{"compound": "CuAu-ordered GaAlN₂", "method": "DFT-PBEsol", "remark": "doubtful: two programs disagree under PBEsol", "average lattice thermal conductivity at 300 K [W/mK]": 132.8, "lattice thermal conductivity κ_L along c at 300 K [W/mK]": 106.7}